First-principles data

NH₂ adsorbed on the Mo(110) surface precovered with 3.6 × 10^14 Br atoms/cm², 1.12 nm² cell | RPBE//rev-vdW-DF2 (remark: the same calculation in rev-vdW-DF2 missed its lab check on clean surfaces) | energy of formation from NH₃(g) and H₂(g) -0.63 eV | change in E_ads with respect to the pristine surface (positive = less strongly bound) 0.10 eV
zirconium diboride (ZrB₂) (P6/mmm), neutral vacant zirconium site (Va_{Zr}) | RPBE on r2SCAN geometries (remark: not checked against measurements; may not be converged with the cell's size) | formation energy with μ_Zr = E_bulk(Zr) 5.01 eV
RuF adsorbed on Ru(0001) precovered with 7.9 SiF per nm², 1.02 nm² cell | RPBE//rev-vdW-DF2 (remark: the same calculation in rev-vdW-DF2 missed its lab check on clean surfaces; the layer rearranges into a lower form than its reference; the search may have missed a lower arrangement of the layer) | formation energy E_f with respect to solid ruthenium and gaseous HF and H₂ 0.89 eV | change in E_ads with respect to the pristine surface (positive = less strongly bound) 0.63 eV
atomic Ir adsorbed on Ir(211) precovered with 7.3 CO per nm², 1.09 nm² cell | r2SCAN+rVV10//rev-vdW-DF2 (remark: the same calculation in rev-vdW-DF2 missed its lab check on clean surfaces; the layer has a lower arrangement that the search missed) | formation energy with respect to Ir(s) 0.85 eV | change in E_ads with respect to the pristine surface (positive = less strongly bound) 0.33 eV
Si-terminated IrSi(011) with adsorbed cyclo[C(CH₂CH₃)(SiCl)CHCHCHCH] (axes b < a < c) | RPBE//rev-vdW-DF2 (remark: the same calculation in rev-vdW-DF2 missed its lab check) | E_f (vs. CH₄(g), SiH₄(g), HCl(g), H₂(g)) 6.74 eV
a-InGaZnO₄:O_i, at a site where it rests at charge 0 as a peroxide ion, with O bonded to In at 2.24 Å, In at 2.25 Å, In at 2.30 Å, and O bonded to Ga at 2.09 Å, Ga at 2.32 Å, Fermi level at the conduction band minimum, against ½O2 | DD-PBE0 (remark: a learned potential made the glass; not checked against measurements, and a related check on crystals missed; a single hole may be bound too weakly; one site in one model) | E_f (q = -1) -0.25 eV
additional C adatom on Rh(111) already carrying 4.0 C atoms/nm², 1.01 nm² cell | r2SCAN+rVV10//rev-vdW-DF2 (remark: the same calculation in rev-vdW-DF2 missed its lab check on clean surfaces; the slab's lower magnetic state isn't used) | energy of formation from CH₄(g) and H₂(g) 2.12 eV | change in E_ads with respect to the pristine surface (positive = less strongly bound) 0.72 eV
atomic N adsorbed on Ni/Si-terminated NiSi(010) (axes b < a < c) | RPBE//rev-vdW-DF2 (remark: the same calculation in rev-vdW-DF2 missed its lab check) | energy of formation from NH₃(g) and H₂(g) 0.21 eV
N on O's site in amorphous In-Ga-Zn oxide (In:Ga:Zn = 5:1:6), at an O site originally bonded to Zn at 2.02 Å, In at 2.14 Å, Zn at 2.24 Å, In at 2.36 Å, Fermi level at the conduction band minimum, against ½N2 and ½O2 | r²SCAN (remark: a learned potential made the glass; not checked against measurements, and a related check on crystals missed; one site in one model) | E_f (q = +1) 4.47 eV | E_f (q = -1) 4.37 eV
Ti(CH₂)(ads) on TiSi₂(021) (C49 structure, Si termination, a < c < b) | RPBE//rev-vdW-DF2 (remark: the same calculation in rev-vdW-DF2 missed its lab check) | formation energy E_f with respect to solid titanium and gaseous CH₄ and H₂ 0.65 eV
Al(C₂H₅)(C5H7O2) at the Al/Ni-terminated NiAl (110) surface, acac: acetylacetonate | RPBE//rev-vdW-DF2 (remark: the same calculation in rev-vdW-DF2 missed its lab check) | E_form using solid Al and CH₄, H₂O and H₂ gases as references 5.93 eV
CF₃C(O)₂CHCO adsorbed on the Cu (111) facet | RPBE//rev-vdW-DF2 (remark: the same calculation in rev-vdW-DF2 missed its lab check) | E_f (vs. H₂O(g), CH₄(g), HF(g), H₂(g)) 10.73 eV
H_i near the a-Al₂O₃/a-InGa₃Zn₂O₈ interface, 5.7 Å into the amorphous Al2O3 from interface 2, bonded to 1 O at charge +1, bonded to 2 Al at charge -1, Fermi level at the VBM of amorphous InGa3Zn2O8, against H2 molecules | HISS (remark: one site in one model; its depth differs with its charge; not checked against measurements) | E_f (q = -1) 5.30 eV
adsorbed CH₃N(CH₃)NH on N/Ti-terminated TiN(100) | rev-vdW-DF2 (remark: this method missed its lab check) | formation energy relative to CH₄(g), NH₃(g) and H₂(g) 2.29 eV
CH3CH2C adsorbed on Co/Si-terminated CoSi(100) | rev-vdW-DF2 (remark: this method missed its lab check) | energy of formation from CH₄(g) and H₂(g) 2.24 eV
SiClN(CH₃)₂ on the Si-terminated (110) surface of Mo₃Si | r2SCAN+rVV10//rev-vdW-DF2 (remark: the same calculation in rev-vdW-DF2 missed its lab check) | formation energy against CH₄(g), NH₃(g), SiH₄(g), HCl(g) and H₂(g) -0.66 eV
interstitial F in amorphous In-Ga-Zn oxide (In:Ga:Zn = 2:3:1), mean over sites, Fermi level at the conduction band minimum, against ½F2 | HISS (remark: a learned potential made the glass; not checked against measurements) | E_f (q = -1) -3.79 eV